Calculated properties

[r²SCAN] a-InGaZnO4 (low density, 4.75 g/cc), O atom (bonded to 2 In and 2 Zn; to 1 In and 3 Zn without the defect; 3.02 Å from the defect) at interstitial H (charge -1; as H on metal; nearest metals Zn at 1.6 Å, Zn at 1.7 Å, Ga at 3.7 Å, In at 3.8 Å and Zn at 3.9 Å) (remark: such values missed their lab check; a learned potential made the glass; usually not the lowest form at this charge; includes a lasting rearrangement of the glass): ¹⁷O C_Q = 2.04 MHz, EFG asymmetry parameter η = 0.14